Computed values

4H-SiC [P6₃mc, hexagonal], Siᵢ defect, 4H, charge state +1, S = 1/2, approximately C1 symmetry
functional: PBEsol on HSE06 geometries
remark: this charge is never the stable one; probably depends on the cell's size; sensitive to the k-mesh
spin population summed over all C atoms: 0.29 electrons
spin population summed over all Si atoms: 0.71 electrons

cubic diamond (C), Y_C defect, charge state +2, total spin 3/2, approximate point group C3v
functional: PBEsol on HSE06 geometries
remark: the ground state is unsure
spin population summed over all C atoms: 2.71 electrons
spin population summed over all Y atoms: 0.28 electrons